At the transition-state theory on optB88-vdW//r²SCAN+rVV10 level, tetrakis(dimethylamido)hafnium adsorbed on a full inhibitor layer of acetic acid (bound by AcOH → C2H3O2* + ½ H2; 5.6 per nm²) on bare TiN(100) (1.78 nm² cell) (remark: not checked against measurements; its electronic state is in doubt; with estimated vibrations) shows a log10 of the rate constant of molecular desorption in s⁻¹ (150 °C) of 11.9.

At the DFT (PBEsol) level, a 4-atom Ni cluster on bare θ-TaN(0001), ending in Ta (lowest form found, unreacted with the surface) (remark: the same calculation in r2SCAN+rVV10 missed its lab check) shows a binding energy per atom against isolated adatoms (positive if bound) of 0.07 eV, an energy to detach one atom as an isolated adatom of 0.10 eV, an energy per atom relative to the bulk metal of -0.27 eV, a binding energy per atom against free atoms (positive if bound) of 5.73 eV and an energy to split into adsorbed clusters of 2 and 2 atoms of 0.22 eV.